Simulation summary

r²SCAN run on TaNbCN [Imm2] finished: formation enthalpy = -0.81 eV per atom
GGA-PBEsol run on Mg3Hg2ZnSe6 [P3m1] finished: formation enthalpy = -0.77 eV per atom
N12 run on Cs3Rb2AuSb2 [R-3m] (remark: doubtful: it includes the strain energy of another functional's geometry) finished: formation enthalpy = -0.31 eV per atom
PET-OMat-S (machine-learned potential) run on SiGe4 [R3m] finished: formation enthalpy = 0.02 eV per atom
r²SCAN run on WCo4Al3 [I4/mmm] finished: formation enthalpy = -0.40 eV per atom
r²SCAN run on MgSiAsP [I212121] finished: formation enthalpy = -0.47 eV per atom
SevenNet-0 (machine-learned potential) run on InAg3 [Pmmm] finished: formation enthalpy = -0.03 eV per atom
r²SCAN+D3(BJ) run on CdHg2Zn2Te5 [R3m] finished: formation enthalpy = -0.36 eV per atom
vdW-DF-cx run on KRbNa2Cd2Te4 [C222] finished: formation enthalpy = -0.82 eV per atom
HSE06 run on Ba2ZrHfO6 [P4/mmm] finished: formation enthalpy = -3.44 eV per atom
PET-OMAD-S (machine-learned potential) run on TaVC2 [Pmmn] finished: formation enthalpy = -0.58 eV per atom
SevenNet-l3i5 (machine-learned potential) run on CuGaAl2 [Cmcm] finished: formation enthalpy = -0.09 eV per atom